Calculated properties

We ran r²SCAN ΔSCF on r²SCAN+rVV10 geometries on a C atom (bonded to H, 2 C and Pt) of intact adsorbed Pt(MeCp)Me3 on bare (110) face of GaAs (adsorbed at an areal density of 0.74/nm²) (remark: its lab check passed, but had no case like this; partly dissociated, with a bond stretched by over 18%) and found that its C 1s binding energy (referenced to the vacuum level of the adsorbate-free surface, calibrated to one measured line) is 288.91 eV.
When O_i near the a-HfO₂/a-InGa₃Zn₂O₈ interface (distance to interface 2 = 3.4 Å, in a-HfO₂, local coordination 2 Hf + 1 O at q = +2, 3 Hf at q = -2) is calculated with HSE06 hybrid DFT (remark: one site in one model; shallow levels aren't counted; includes a wider rearrangement of the stack; the defect moves or rebonds away from this site; its depth differs with its charge), the most stable defect charge state with the Fermi energy at the amorphous InGa₃Zn₂O₈ valence-band edge is 2 e and the stable charge state with the Fermi level at the conduction band minimum of a-InGa₃Zn₂O₈ is -2 e.
We ran rev-vdW-DF2 on substitutional Rh on one Si site 5.6 Å below the Si-terminated ZrSi₂(021) surface (lattice constants c < a < b) and found that its h_Rh above the clean-surface top atomic plane is -5.64 Å, its off-site displacement of Rh is 0.17 Å, its Rh–Si NN distance is 2.40 Å, its Rh–Zr NN distance is 2.75 Å, its Bader charge on Rh is -1.24 e and its maximum displacement of the host atoms is 0.24 Å.
When Ti on Al's site in wurtzite AlN (P63mc) (net spin 1 μB at charge 0 and 2 μB at charge -1) is calculated with HISS (remark: such values missed their lab check), the Franck–Condon energy EFC in final charge state 0, from the ground-state geometry of initial charge state -1 is 0.90 eV, the SHR in charge state 0, from the geometry of charge state -1 is 11, the effective phonon energy at charge 0, 0/-1 configuration coordinate is 79 meV, the Franck–Condon energy EFC in final charge state -1, from the ground-state geometry of initial charge state 0 is 0.87 eV, the SHR in charge state -1, from the geometry of charge state 0 is 11 and the effective phonon energy at charge -1, 0/-1 configuration coordinate is 72 meV.
We ran DD-RSH-CAM on a Bi substitutional on Si in zircon-type HfSiO₄ and found that its shortest Bi–O bond length, q = +1 is 1.90 Å, its off-centre displacement of the Bi atom at charge +1 is 0.02 Å, its shortest Bi–O bond length, q = 0 is 1.99 Å, its off-centre displacement of the Bi atom at charge 0 is 0.43 Å, its shortest Bi–O bond length, q = -1 is 2.06 Å and its off-centre displacement of the Bi atom at charge -1 is 0.56 Å.
When one impact of a neutral 25 eV Ar atom on Si(111), with one CH3 on each top Si atom (incident along the normal, aimed at a point 0.1 Å from the highest Si atom, on a line that passes 0.96 Å from H 2.3 Å above the top and 0.99 Å from H 2.3 Å above the top, slab at 0 K) is calculated with r²SCAN+rVV10 on r²SCAN geometries (remark: not checked against measurements; a longer run might end differently; one trajectory, not a mean), the energy of the relaxed post-impact slab and all outgoing species at rest, relative to the initial slab plus the isolated projectile is 6.14 eV.
When the Hf-vacancy pair (Hf_Al–Va_Al) in α-Al₂O₃ (R3̄c) (most favourable atomic arrangement for each defect charge) is calculated with DD-r²SCAN (remark: not checked against measurements), the V_rel (q = -1, EF = VBM) is 13.0 Å³ and the trace of the relaxation volume tensor for q = -1, EF at the CBM is 5.0 Å³.
We ran ωB97M-V/SMD//B3LYP-D4 on the first transition state in the aqueous cleavage of the In-N bond of [In(OH)3-NH2]⁻ (a cluster model of InN in an alkali) by HF (3 further explicit waters, etchant at 1 mol/L, a path on which the metal first binds the new group; at this point: In-F forms) and found that its bond order (Wiberg) of the nascent In–F bond is 0.12.